DFT results

DD-RSH-CAM predicts that a substitutional Sr impurity at the In site (Sr_In) in ordered In0.25Al0.75As in P-43m (ordered phase of the alloy) has a minimum Sr–As interatomic distance in charge state +1 of 2.88 Å, an off-center distance of the Sr dopant, charge state +1 of 0.68 Å, a minimum Sr–As interatomic distance in charge state 0 of 2.87 Å, an off-center distance of the Sr dopant, charge state 0 of 0.42 Å, a minimum Sr–As interatomic distance in charge state -1 of 2.84 Å and an off-center distance of the Sr dopant, charge state -1 of 0.05 Å.